DFT results

[r2SCAN+rVV10] amorphous SiO₂ surface bearing 4.1 OH groups per nm², reaction O-H* + RuCpEt(CO)2 → O-RuEt(CO)2* + CpH (RuCpEt(CO)2 = dicarbonyl(cyclopentadienyl)(ethyl)ruthenium) at a full inhibitor layer of (dimethylamino)trimethylsilane (bound by SiMe3(NMe2) + H* → SiC3H9* + C2H7N; 2.8 per nm²), less one molecule per cell,, 1.45 nm² cell (remark: not checked against measurements; one patch of a glass that a learned potential made; the slab has a lower form): transition-state energy (relative to the separated reactants) = 1.00 eV, activation barrier (from the adsorbed state) = 1.70 eV, shift of the transition-state energy by the inhibitor (inhibited less uninhibited surface, each at its best site) = 0.51 eV, reaction energy (from the separated reactants to the adsorbed products) = 0.57 eV, reaction energy (from the separated reactants to the separated products) = 1.44 eV
[r2SCAN+rVV10] a-Si₃N₄ surface bearing 4.3 NH₂ groups and 4.3 NH groups per nm², reaction [C5HF6O2]* + MoCl5 → Cl* + [C5HF6O2]MoCl4 at a full inhibitor layer of hexafluoroacetylacetone (enol) (bound by Hhfac + NH2* → C5HO2F6* + NH3; 1.7 per nm²), 1.16 nm² cell (remark: not checked against measurements; a higher saddle may lie on the way; its edge-sharing tetrahedra may be unusually reactive; one patch of a glass that a learned potential made; the slab has a lower form): transition-state energy (relative to the separated reactants) = 1.80 eV, activation barrier (from the adsorbed state) = 2.46 eV
[optB88-vdW//r2SCAN+rVV10] clean Ru(0001), reaction TiCl4 → TiCl3* + Cl* at a full inhibitor layer of bis(dimethylamino)dimethylsilane (bound by SiMe2(NMe2)2 → SiC6H17N2* + ½ H2; 1.9 per nm²), less one molecule per cell,, 1.57 nm² cell (remark: not checked against measurements): transition-state energy (relative to the separated reactants) = -2.90 eV, activation barrier (from the adsorbed state) = 0.15 eV, shift of the transition-state energy by the inhibitor (inhibited less uninhibited surface, each at its best site) = -0.22 eV, reaction energy (from the separated reactants to the adsorbed products) = -3.12 eV
[optB88-vdW//r2SCAN+rVV10] clean W(110), reaction [C6H13S]* + Mo(CO)6 → [C6H13S]Mo(CO)5* + CO at a full inhibitor layer of hexanethiol (bound by HexSH → C6H13S* + ½ H2; 6.1 per nm²), 1.48 nm² cell (remark: not checked against measurements; a higher saddle may lie on the way; from a constrained structure, not a true saddle; the top may be a constrained point on the way into the layer): transition-state energy (relative to the separated reactants) = 2.96 eV
[rev-vdW-DF2//r2SCAN+rVV10] amorphous Al₂O₃ surface bearing 7.2 OH groups per nm², reaction [C6H6N]* + W(CO)6 → [C6H6N]W(CO)5* + CO at a full inhibitor layer of aniline (bound by aniline + OH* → C6H6N* + H2O; 4.5 per nm²), less one molecule per cell,, 1.11 nm² cell (remark: not checked against measurements; one patch of a glass that a learned potential made; the slab has a lower form): transition-state energy (relative to the separated reactants) = 1.61 eV, activation barrier (from the adsorbed state) = 2.03 eV, reaction energy (from the separated reactants to the adsorbed products) = 0.83 eV, reaction energy (from the separated reactants to the separated products) = 0.84 eV